Computed values

Formula	Functional	Remark	Result
extra S atom on the Se side of free-standing Janus monolayer WSSe in the 2H phase	rev-vdW-DF2	-	favored charge state with the Fermi energy at the gap centre 0.00 e
Se on S's site in free-standing monolayer 2H-MoS2	dielectric-dependent range-separated hybrid r2SCAN	-	favored charge state with the Fermi energy at the gap centre 0.00 e; one and only stable charge state 0.00 e
Se substitutional at the Te site of freestanding single-layer 2H-MoTe$_{2}$	HSE06 hybrid DFT	-	favored charge state with the Fermi energy at the gap centre 0.00 e; one and only stable charge state 0.00 e
Cl_N defect in a freestanding h-BN monolayer	rev-vdW-DF2	a further charge may be stable	favored charge state with the Fermi energy at the gap centre 0.00 e
free-standing GaSe monolayer with Cl at the Se site	dielectric-dependent range-separated hybrid r2SCAN	-	favored charge state with the Fermi energy at the gap centre 1 e; highest stable charge state 1 e; smallest stable q (signed) -1 e
interstitial O inside the layer in free-standing monolayer 2H-MoSe2	HSE06 hybrid DFT	-	favored charge state with the Fermi energy at the gap centre 0.00 e; one and only stable charge state 0.00 e
antimony adatom on free-standing single-layer phosphorene	rev-vdW-DF2	-	favored charge state with the Fermi energy at the gap centre 0.00 e
Ru_Pd point defect in a free-standing Cairo-pentagonal PdSe$_{2}$ monolayer	HSE06 hybrid DFT	-	favored charge state with the Fermi energy at the gap centre 0.00 e; highest stable charge state 0.00 e; smallest stable q (signed) -1 e